DFT results

Q: What does r2SCAN give for NaLi2BrCl2 (space group Cmc21)?
A: The ρ is 2.16 g/cm³, the energy relative to the most stable decomposition products is 31 meV atom⁻¹ and the cohesive energy is 3.31 eV/atom.

Task: estimate the r2SCAN result for rock-salt AgBr (space group Fm-3m).
Answer: ρ 6.44 g/cm³, energy relative to the most stable decomposition products -54 meV atom⁻¹ and cohesive energy 2.56 eV/atom
Experimentally, it has a density of 6473 kg/m³ (cubic, 293 K) and a cohesive energy of 477 kJ/mol (heats of formation).

Task: estimate the r2SCAN+rVV10 result for ZrTe3 (zirconium telluride) (space group P21/m).
Answer: ρ 6.64 g/cm³, energy relative to the most stable decomposition products -15 meV atom⁻¹ and density of states at the Fermi level 0.29 per eV per atom
When it is measured, the density is 6.97 g/cm³.

Q: What does r2SCAN give for tetragonal GeP (space group I4mm)?
A: The ρ is 4.81 g/cm³, the energy relative to the most stable decomposition products is 102 meV atom⁻¹, the cohesive energy is 3.55 eV/atom and the density of states at the Fermi level is 0.20 per eV per atom.
When GeP (I4mm) is measured, the density is 4.9 g/cm³ (tetragonal high-pressure phase (distorted NaCl), quenched, X-ray density).

Task: estimate the r2SCAN result for PdCoO2 delafossite.
Answer: ρ 8.01 g/cm³, energy relative to the most stable decomposition products -79 meV atom⁻¹, cohesive energy 4.70 eV/atom and density of states at the Fermi level 0.12 per eV per atom

Q: What does r2SCAN give for AcRu2In2B (actinium ruthenium indium boride) (space group P3)?
A: The ρ is 8.48 g/cm³, the energy relative to the most stable decomposition products is 227 meV atom⁻¹, the cohesive energy is 4.75 eV/atom and the density of states at the Fermi level is 0.70 per eV per atom.

Task: estimate the optB86b-vdW result for TaTe3 (tantalum telluride) (space group P21/m).
Answer: ρ 8.46 g/cm³, energy relative to the most stable decomposition products 60 meV atom⁻¹ and density of states at the Fermi level 0.32 per eV per atom

Q: What does r2SCAN+rVV10 give for TiCs2O2F2 (space group Fmm2)?
A: The ρ is 5.07 g/cm³, the energy relative to the most stable decomposition products is 54 meV atom⁻¹ and the cohesive energy is 5.07 eV/atom.

Task: estimate the r2SCAN result for LuCuS2 (lutetium copper sulfide) (space group Pnma).
Answer: ρ 6.38 g/cm³, energy relative to the most stable decomposition products -16 meV atom⁻¹ and cohesive energy 5.09 eV/atom

Q: What does r2SCAN give for Zr3SiN (space group Cmcm)?
A: The ρ is 6.31 g/cm³, the energy relative to the most stable decomposition products is -28 meV atom⁻¹, the cohesive energy is 6.61 eV/atom and the density of states at the Fermi level is 0.43 per eV per atom.

Task: estimate the r2SCAN+D4 result for HgBiO2Br (space group P21/m).
Answer: ρ 8.33 g/cm³ and energy relative to the most stable decomposition products 16 meV atom⁻¹

Task: estimate the r2SCAN result for BiYO2Br2 (space group R3m).
Answer: ρ 6.00 g/cm³, energy relative to the most stable decomposition products 81 meV atom⁻¹ and cohesive energy 4.61 eV/atom

Q: What does r2SCAN+rVV10 give for Na7InS3 (space group P-3m1)?
A: The ρ is 2.31 g/cm³, the energy relative to the most stable decomposition products is 60 meV atom⁻¹, the cohesive energy is 2.82 eV/atom and the density of states at the Fermi level is 0.23 per eV per atom.

Q: What does r2SCAN give for NaCaVO4 (sodium calcium vanadium oxide) (space group Cmcm)?
A: The ρ is 3.05 g/cm³, the energy relative to the most stable decomposition products is 13 meV atom⁻¹ and the cohesive energy is 5.59 eV/atom.

Q: What does r2SCAN give for PtGeSe (space group Pca21)?
A: The ρ is 10.33 g/cm³ and the energy relative to the most stable decomposition products is -187 meV atom⁻¹.
Measurements on it find a density of 10.57 g/cm³ (X-ray density).

Task: estimate the r2SCAN+rVV10 result for Na2Be3Al2F14 (space group P1).
Answer: ρ 2.48 g/cm³, energy relative to the most stable decomposition products 63 meV atom⁻¹ and cohesive energy 5.14 eV/atom

Task: estimate the PBEsol result for CuLa2KTeS3 (space group Cmcm).
Answer: ρ 4.56 g/cm³

Q: What does r2SCAN+rVV10 give for Rb2TlBiF6 (rubidium thallium bismuth fluoride) (space group R3)?
A: The ρ is 5.64 g/cm³, the energy relative to the most stable decomposition products is 49 meV atom⁻¹ and the cohesive energy is 3.81 eV/atom.

Q: What does PBE give for Li3Pd2Tl (space group P4/mmm)?
A: The ρ is 7.80 g/cm³, the energy relative to the most stable decomposition products is 40 meV atom⁻¹, the cohesive energy is 2.73 eV/atom and the density of states at the Fermi level is 0.34 per eV per atom.

Q: What does r2SCAN give for intermetallic CaGa4 (space group I4/mmm)?
A: The ρ is 5.34 g/cm³, the energy relative to the most stable decomposition products is -26 meV atom⁻¹, the cohesive energy is 3.11 eV/atom and the density of states at the Fermi level is 0.15 per eV per atom.

Task: estimate the r2SCAN result for Sc2TaMoC4 (space group P63/mmc).
Answer: ρ 7.56 g/cm³, energy relative to the most stable decomposition products 3 meV atom⁻¹, cohesive energy 7.15 eV/atom and density of states at the Fermi level 0.44 per eV per atom

Q: What does r2SCAN give for LaTiSi3 (space group P63/mmc)?
A: The ρ is 4.66 g/cm³, the energy relative to the most stable decomposition products is 25 meV atom⁻¹, the cohesive energy is 5.24 eV/atom and the density of states at the Fermi level is 0.28 per eV per atom.

Q: What does r2SCAN+rVV10 give for NaLaGeSe4 (space group P21)?
A: The ρ is 4.81 g/cm³ and the cohesive energy is 4.19 eV/atom.

Task: estimate the r2SCAN+rVV10 result for intermetallic Li2Zn5 (space group P6/mmm).
Answer: ρ 5.36 g/cm³, energy relative to the most stable decomposition products 97 meV atom⁻¹, cohesive energy 1.74 eV/atom and density of states at the Fermi level 0.24 per eV per atom